DFT results

rev-vdW-DF2 run on hydroxylated (101) face of α-cristobalite SiO2 with 4.9 OH nm⁻² present as single silanols, band of the skeletal bend at CH bonded to two C and Hf (the lower in wavenumber of 2 such; 4 modes per cell) at the reacting site before the step O-Hf(C5H5)2Cl* + H2O → O-Hf(C5H5)2(OH)* + HCl (earlier: HfCp2Cl2 binds at O-H and loses Cl as HCl), 1.6 nm² supercell (remark: not checked against measurements) finished: out-of-plane IR intensity per cell = 0.6 km/mol